Computed values

| compound | symmetry | system | theory | remark | result |
|---|---|---|---|---|---|
| cubic BAs | F-43m, no. 216 | substitutional Nb on the B site | r2SCAN | this charge state isn't settled | Q_Bader(Nb), q = 0 1.14 e |
| Si2CN4 | Aea2, no. 41 | substitutional Nb on the Si site | r2SCAN | - | Q_Bader(Nb), q = +1 2.53 e; Q_Bader(Nb), q = 0 2.21 e; Q_Bader(Nb), q = -1 1.86 e; Q_Bader(Nb), q = -2 1.98 e |